In4Te2SeS (Pm), isolated sheet, 1 layer; PET-OMat-S+D3(BJ) (machine-learned potential); cleavage energy 0.30 J/m²
Hf2SnS6 (C2/m), isolated sheet, 2 layers; PET-OMAD-S+D3(BJ) (machine-learned potential); cleavage energy 0.61 J/m²
W2Te3S (Cm), isolated sheet, 2 layers; r2SCAN+rVV10; cleavage energy 0.33 J/m²
WMoTe4 (Pmmn), isolated sheet, 2 layers; rVV10; cleavage energy 0.47 J/m²
InGaSe2 (P-3m1), isolated sheet, 3 layers; DFT (LDA); cleavage energy 0.15 J/m²
ScAgP2S6 (P-31c), sheet, 2 layers; DFT (LDA); cleavage energy 0.22 J/m²
As2Se3 (C2/m), sheet, 2 layers; PBE+D3(BJ); cleavage energy 0.52 J/m²
HfTe2 (P-3m1), isolated sheet, 3 layers; PBE+D3(BJ); cleavage energy 0.55 J/m²